DFT results

La6PSb5(010) (C2/m), 6.8-Å-thick slab | r2SCAN | specific surface energy: 1.04 J/m²
Ag3MnF7, thin film exposing the (010) face, slab thickness of about 11 Å, indexed in the ordered cell, Ag atoms nearest the surface replaced with Cu | PBEsol | E_vac − EF: 5.97 eV
Cd5HgO6 (C2/m), (010) surface, 5.0 Å film | PBEsol | specific surface energy: 1.40 J/m²
NbV3N5 (Cm) | PBEsol | calculated electronic band gap: 0.00 eV
B-Ta2O5 (C2/c), (001) surface, 8.0 Å film | r2SCAN | specific surface energy: 1.72 J/m²
V2GaC MAX phase(10-10), 7.5-Å-thick slab | r2SCAN+SOC | calculated electronic band gap: 0.00 eV
Li2IrCl6 (R-3), sheet, 2 layers | vdW-DF (remark: doubtful) | E_vac − EF: 7.16 eV
Ta2Ni2GeSi(110) (Pmc21), 9.8-Å-thick slab | PBEsol | E_vac − EF: 5.06 eV
TiCoPtAl (R3m) | HSE06 | calculated maximum gap around the Fermi energy: 0.559 eV | calculated E_gap (HOMO-LUMO): 0.559 eV | highest spin magnetic moment among all atomic sites: 1.853 Bohr magnetons
Sn8Si7C (P1), bismuth on the silicon site (site 7 of 7), 1/14 substitution | r2SCAN | length of lattice vector a: 4.201 Å | length of lattice vector b: 9.374 Å | unit-cell edge length c: 11.09 Å | mean distance between the dopant and its 4 nearest neighbours: 2.848 Å | volume change per atom: 2.481 %
TiW (I4/mmm), Ta substituting for Ti (14-fold site), 1 in 16 | WC | electronic density of states near the Fermi level (within about 0.4 eV): 1.315 states/eV per atom
Cu3Nb2O8 (P-1), (010) surface, 14.4 Å film | HSE06 (remark: not the ground state) | highest spin magnetic moment among all atomic sites: 0.760 Bohr magnetons
Ti4RuCoCu2(110) (P4mm), 4.3-Å-thick slab | PBEsol | electronic density of states near the Fermi level (within about 0.2 eV): 1.142 states/eV per atom | highest spin magnetic moment among all atomic sites: 0.000 Bohr magnetons
La2PdZnAs2O2 (P-4m2), neutral La vacancy, 32-atom cell | r2SCAN | electronic density of states near the Fermi level (within about 0.4 eV): 0.356 states/eV per atom
BaCuAs (P-6m2) | PBEsol | K0: 59 GPa
RhZn2Ga (P63/mmc), neutral zinc antisite on the gallium site, 32-atom supercell, referenced to the pure elements | HSE06 (remark: doubtful: it includes the strain energy of another functional's geometry) | defect formation enthalpy ΔHf: 0.51 eV
Ca2RuSi2 (C2/m) | PBEsol | θD from elastic constants: 409.2 K
GdCoSi3(100) (I4mm), 6.0-Å-thick slab | PBEsol | E_vac − EF: 4.22 eV
SrCa2Zn2Ga2(11-20) (R-3m), 6.7-Å-thick slab | HSE12 | electronic density of states near the Fermi level (within about 0.2 eV): 0.574 states/eV per atom
CsCaI3 (R-3c) | PET-OMat-S (machine-learned potential) (remark: without LO-TO splitting) | maximum zone-center phonon frequency (no LO-TO splitting): 173 1/cm
MoCS(010) (Cmc21), 10.1-Å-thick slab | PBEsol+DMFT | maximum PM-phase persistent d-shell moment: 0.116 Bohr magnetons | instantaneous d-shell moment (maximum over sites): 1.744 Bohr magnetons | mass enhancement m*/m: 1.103
Ag3SbTe4 (Pmn21), hafnium on the antimony site, 1/4 substitution | PBEsol | electronic density of states near the Fermi level (within about 0.4 eV): 0.392 states/eV per atom
Sr5Bi2O2 (P4/mmm), Ba substituting for Sr (12-fold site), 1 in 20 | HSE06 | calculated maximum gap around the Fermi energy: 1.135 eV | calculated E_gap (HOMO-LUMO): 1.135 eV
Zr2Rh2InGa (Amm2) | HSEsol | calculated electronic band gap: 0.00 eV